{"compound": "ScTe2Sb3Se", "space_group": "R3m", "system": "-1% biaxial strain in the (10-10) plane", "method": "PBE", "remark": "doubtful", "average DOS within approximately ±0.2 eV of the Fermi level [states/eV per atom]": 0.163}
{"compound": "ZrCo6Ge6", "space_group": "P6/mmm", "system": "-1.6% biaxial strain in the (11-20) plane", "method": "WC", "average DOS within approximately ±0.4 eV of the Fermi level [states/eV per atom]": 0.736, "E_strain [meV atom⁻¹]": 9.395, "mean in-plane normal stress in the tension-positive convention [GPa]": -7.365}
{"compound": "ordered Sc0.5Al0.5N", "space_group": "No. 160", "system": "+1.5% biaxial strain in the (10-10) plane", "method": "PBEsol", "V/N [Å³/atom]": 12.5}
{"compound": "In2Y3Al3N8", "space_group": "No. 6", "method": "PBE", "⟨d_NN⟩ (Y site, 4-fold coordination) [Å]": 2.269}
{"compound": "ScYAl2O6", "space_group": "Fm-3m", "method": "rSCAN", "directionally averaged hole effective mass (harmonic mean) [mₑ]": 0.691}
{"compound": "AlB2-type ErSi2", "method": "PBEsol", "remark": "doubtful", "average DOS within approximately ±0.2 eV of the Fermi level [states/eV per atom]": 2.145, "mean magnitude of the group velocity on the Fermi surface [10⁵ m/s]": 1.005}
{"compound": "Ru2PtNi", "space_group": "No. 123", "system": "-1.2% uniaxial strain along [100]", "method": "PBE", "average DOS within approximately ±0.2 eV of the Fermi level [states/eV per atom]": 1.671, "mean magnitude of the group velocity on the Fermi surface [10⁵ m/s]": 3.014, "E_strain [meV atom⁻¹]": 1.826, "applied uniaxial stress (σ > 0 for tension) [GPa]": -3.311}
{"compound": "Ba2TiSnO6", "space_group": "No. 25", "system": "+1.6% uniaxial strain along [001]", "method": "TASK", "remark": "doubtful", "directionally averaged hole effective mass (harmonic mean) [mₑ]": 1.232}